Computed values

PtSb2 (I4/mmm) | PBEsol | density of states within about 0.2 eV of the Fermi level: 0.433 states/eV per atom | mean Fermi velocity: 7.531 10⁵ m/s
tetragonal ZrTaC2 (No. 123) | SevenNet-0 (machine-learned potential) | volume: 12 Å³/atom
chalcopyrite lithium selenoindate | LDA | hole mass (harmonic mean over directions): 0.408 m_e
CsCl-type ZnEr | PBEsol | density of states within about 0.2 eV of the Fermi level: 0.958 states/eV per atom | mean Fermi velocity: 3.443 10⁵ m/s | spin polarisation near the Fermi level: 9.34 % | largest spin moment on one atom: 3.109 μB
hexagonal Al2SeS (No. 186) | LDA | volume: 22 Å³/atom
Sc2InGaS6 (R3) | SevenNet-0 (machine-learned potential) (remark: without LO-TO splitting) | highest zone-center phonon frequency: 318 cm-1
NiBe (Pm-3m) | PET-OMat-S (machine-learned potential) | longitudinal speed of sound in a polycrystal: 6.872 km/s | transverse speed of sound in a polycrystal: 3.696 km/s | elastic Debye temperature: 594.6 K
h-boron nitride, +1.2% biaxial strain in the (0001) plane | LDA (VWN) | mean electron effective mass: 0.51 m_e